SnS monolayer (SnS structure type), relaxed from an initially polar configuration at a biaxial strain of -2% / HSE06 on r2SCAN+rVV10 geometries (remark: not checked against measurements) / in-plane 2D polarization: 321 pC/m / effective charge of a metal atom over its polar displacement: 4.5 e
Cu (copper) (space group Fm-3m), aluminum replacing copper at the intrinsic stacking fault on the (111) plane / r²SCAN / Bader charge of Al (on the site nearest the fault plane): 1.74 e / distance from Al to its nearest atom (on the site nearest the fault plane): 2.542 Å / Bader charge of Al (far from the fault): 1.76 e / distance from Al to its nearest atom (far from the fault): 2.541 Å / relaxation volume (far from the fault): 2.6 Å³